| formula | space group | case | theory | remark | result | experiment |
|---|---|---|---|---|---|---|
| B2 PdIn | - | +2% biaxial strain in the (111) plane, other dimensions held | PET-MAD-S 1.6 (machine-learned potential) | - | lowest optical phonon at the zone centre (negative if imaginary) 112.2 cm⁻¹ | - |
| NaBiTi2O6 | P4mm | - | r2SCAN meta-GGA | - | lattice constant a 5.358 Å; density 5.567 g/cm³; mean distance to the nearest neighbour 1.945 Å | Na0.5Bi0.5TiO3 (alloy, rhombohedral perovskite, R3c): density = 6.01 g/cm³ (ceramic, X-ray density, powder XRD Rietveld) |
| Ga4B2N4AsP | Cm | - | r2SCAN meta-GGA | - | hole mass (harmonic mean over directions) 0.313 m_e; highest zone-centre vibration of the computed cell 805.1 cm⁻¹; energy of mixing from Ga2BN2P and Ga2BN2As in the Imm2 structure 1.627 meV/atom | - |
| Ga6ScAlO12 | R-3 | - | DFT-LDA | - | calculated band gap 2.85 eV | - |
| SrGaB2O6 | R-3 | - | DFT (PBEsol) | - | lowest optical phonon at the zone centre (negative if imaginary) 122.5 cm⁻¹ | - |
| Lu2InGaN4 | Amm2 | - | DFT (PBEsol) | - | electron effective mass 0.22 electron masses | - |
| Zr8HfTiGa2 | I4/mmm | - | r2SCAN+rVV10+SOC | doubtful: it includes the strain energy of another functional's geometry | formation energy -0.16 eV per atom | - |
| Bi2Te3 | R-3c | - | HSE06 hybrid DFT | - | density 7.010 g/cm³; mean distance to the nearest neighbour 3.109 Å; lattice constant a 7.900 Å; lattice constant c 21.06 Å; mean distance from the Te site to its 8 nearest neighbours 3.656 Å | Bi2Te3 (tellurobismuthite, R-3m): density = 7.74 g/cm³ |